{"formula": "β-Si3N4", "sg": "P63/m", "case": "Rh on Si's site, net spin 3 μB at charge -2 and 2 μB at charge -3, in a metastable form at charge -3", "xc": "HSE06", "remark": "one charge is never the lowest (negative U); such values missed their lab check", "luminescence band width at 0 K for capture of a hole by the defect with charge -3 [eV]": 0.50}
{"formula": "Si", "case": "platinum-tin pair (PtSi–SnSi), net spin 1 μB at charge +1 and 0 μB at charge 0", "xc": "HSE06", "remark": "the spin is unsure; such values missed their lab check", "emission bandwidth at 0 K for electron capture by a center of charge +1 [eV]": 0.12, "luminescence band width at 0 K for capture of a hole by the defect with charge 0 [eV]": 0.10}
{"formula": "GaN", "case": "iron substitutional on gallium (FeGa), net spin 5 μB at charge 0 and 4 μB at charge -1", "xc": "HSE06", "remark": "this level is far from its measurements; such values missed their lab check", "luminescence band width at 0 K for capture of a hole by the defect with charge -1 [eV]": 0.47}
{"formula": "beta-Ga2O3", "sg": "C2/m", "case": "Te on O's site, on the O site with 3 Ga neighbours at a mean 1.91 Å, net spin 0 μB at charge +6 and 1 μB at charge +5, in a metastable form at charge +6", "xc": "DD-r2SCAN", "remark": "it has rearranged away from the named sites; the same atoms are lower as another defect; one charge is never the lowest (negative U); an unsure charge correction; such values missed their lab check", "emission bandwidth at 0 K for electron capture by a center of charge +6 [eV]": 0.53}
{"formula": "AlN", "case": "yttrium-vacancy pair (YAl–VAl), net spin 2 μB at charge +1 and 3 μB at charge 0, in a metastable form at charge 0", "xc": "HSE06", "remark": "the same atoms are lower as another defect; a lower electronic state was found; such values missed their lab check", "emission bandwidth at 0 K for electron capture by a center of charge +1 [eV]": 0.55, "luminescence band width at 0 K for capture of a hole by the defect with charge 0 [eV]": 0.60}
{"formula": "monoclinic HfO2", "case": "fluorine substitutional on oxygen (FO), on the O site with 3 Hf neighbours at a mean 2.08 Å, net spin 1 μB at charge 0 and 0 μB at charge -1", "xc": "HSE06", "remark": "the host also self-traps holes; such values missed their lab check", "luminescence band width at 0 K for capture of a hole by the defect with charge -1 [eV]": 0.48}
{"formula": "4H-SiC", "case": "carbon–silicon divacancy (VC–VSi), on the hexagonal site of Si and the quasi-cubic site of C, net spin 2 μB at charge 0 and 1 μB at charge -1, in a metastable form at charge -1", "xc": "DD-r2SCAN", "remark": "the spin is unsure; such values missed their lab check", "emission bandwidth at 0 K for electron capture by a center of charge 0 [eV]": 0.39, "luminescence band width at 0 K for capture of a hole by the defect with charge -1 [eV]": 0.36}
{"formula": "α-quartz SiO2", "sg": "P3221", "case": "copper substitutional on silicon (CuSi), net spin 3 μB at charge 0 and 2 μB at charge -1", "xc": "HSE06", "remark": "such values missed their lab check", "emission bandwidth at 0 K for electron capture by a center of charge 0 [eV]": 0.56, "luminescence band width at 0 K for capture of a hole by the defect with charge -1 [eV]": 0.54}
{"formula": "sapphire (Al2O3)", "case": "hafnium substitutional on aluminum (HfAl), net spin 0 μB at charge -1 and 1 μB at charge -2", "xc": "DD-r2SCAN", "remark": "such values missed their lab check", "luminescence band width at 0 K for capture of a hole by the defect with charge -2 [eV]": 0.70}
{"formula": "bixbyite In2O3", "case": "lithium substitutional on indium (LiIn), on the In site with 6 O neighbours at a mean 2.19 Å, net spin 1 μB at charge -1 and 0 μB at charge -2", "xc": "HISS", "remark": "one charge is never the lowest (negative U); the host also self-traps holes; such values missed their lab check", "luminescence band width at 0 K for capture of a hole by the defect with charge -2 [eV]": 0.47}
{"formula": "Si2N2O", "sg": "Cmc21", "case": "vacancy of Si, net spin 1 μB at charge -3 and 0 μB at charge -4", "xc": "HISS", "remark": "an unsure charge correction; such values missed their lab check", "emission bandwidth at 0 K for electron capture by a center of charge -3 [eV]": 0.66, "luminescence band width at 0 K for capture of a hole by the defect with charge -4 [eV]": 0.60}
{"formula": "hexagonal La2O3", "sg": "P-3m1", "case": "zinc substitutional on lanthanum (ZnLa), net spin 0 μB at charge -1 and 1 μB at charge -2", "xc": "DD-r2SCAN", "remark": "one charge is never the lowest (negative U); one vibration describes it poorly; the host also self-traps holes; such values missed their lab check", "luminescence band width at 0 K for capture of a hole by the defect with charge -2 [eV]": 0.46}
{"formula": "zinc-blende SiGe", "sg": "F-43m", "case": "interstitial B, an ordered alloy, net spin 1 μB at charge 0 and 0 μB at charge -1, in a metastable form at charge -1", "xc": "HSE06", "remark": "one charge is never the lowest (negative U); a lower electronic state was found; such values missed their lab check", "luminescence band width at 0 K for capture of a hole by the defect with charge -1 [eV]": 0.11}
{"formula": "HfZrO4", "sg": "Pc", "case": "manganese substitutional on hafnium (MnHf), net spin 4 μB at charge -1 and 5 μB at charge -2", "xc": "DD-r2SCAN", "remark": "such values missed their lab check", "emission bandwidth at 0 K for electron capture by a center of charge -1 [eV]": 0.64}
{"formula": "InGaZnO4", "sg": "P2/m", "case": "tungsten substitutional on gallium (WGa), with its cations ordered, net spin 0 μB at charge +3 and 1 μB at charge +2", "xc": "HISS", "remark": "such values missed their lab check", "luminescence band width at 0 K for capture of a hole by the defect with charge +2 [eV]": 0.52}
{"formula": "Ge", "case": "substitutional mercury atom (HgGe), net spin 1 μB at charge -1 and 0 μB at charge -2", "xc": "HSE06", "remark": "such values missed their lab check", "emission bandwidth at 0 K for electron capture by a center of charge -1 [eV]": 0.07}
{"formula": "monoclinic ZrO2", "sg": "P21/c", "case": "tellurium substitutional on oxygen (TeO), on the O site with 4 Zr neighbours at a mean 2.21 Å, net spin 1 μB at charge +3 and 0 μB at charge +2, in a metastable form at charge +2", "xc": "r2SCAN", "remark": "it has rearranged away from the named sites; one charge is never the lowest (negative U); such values missed their lab check", "emission bandwidth at 0 K for electron capture by a center of charge +3 [eV]": 0.52}